crystal, space group, system, functional, remark, surface formation energy [J/m2]
Sr2Ga2Al (0 1 0), C2/m, 4.6 Å film, DFT (PBEsol), -, 0.74
MgZn2Te3 (1 0 0), I-4m2, 6.5 Å film, DFT-LDA, doubtful: it includes the strain energy of another functional's geometry, 0.49
Hf5In (10-10), P-62m, 9.4 Å film, r2SCAN meta-GGA, -, 2.22
V4InGaC2, P-6m2, "(11-20) surface, 4.4 Å film", r2SCAN meta-GGA, -, 2.32
Fe3Si4 (0 0 1), C2/m, 4.4 Å film, SevenNet-l3i5 (machine-learned potential), -, 2.32
ordered Ta0.6Nb0.4W (1 1 0), P2/m, 7.1 Å film, optPBE-vdW, doubtful: it includes the strain energy of another functional's geometry, 3.25
Ru2Ni2Cu, I4/mmm, "(110) surface, 5.5 Å film", DFT (PBEsol), -, 2.82
ordered YTe0.5Se0.5 (11-20), P63/mmc, 4.1 Å film, PET-MAD-S 1.6 (machine-learned potential), -, 0.71
Y6Al2N, Fm-3m, "(111) surface, 11.0 Å film", DFT (PBEsol), -, 1.17
TiAuAl (11-20), P63/mmc, 8.8 Å film, DFT-LDA, doubtful: it includes the strain energy of another functional's geometry, 1.95
CoTe2 (1 1 0), C2/m, 10.0 Å film, DFT-LDA, -, 0.97
NbVMo2B4 (0 1 0), Amm2, 7.9 Å film, DFT (PBEsol), -, 4.29
Mg2CdHgSe4 (0 1 0), Cm, 6.4 Å film, r2SCAN meta-GGA, -, 0.43
CrRh2 (0001), P63/mmc, 12.7 Å film, DFT (PBEsol), -, 1.69
Cu2HfSe3 (1 1 0), C2/m, 3.7 Å film, HSE06 hybrid DFT, -, 0.32
Sr2CaIr (0 1 0), Pnma, 4.8 Å film, DFT (PBEsol), -, 0.51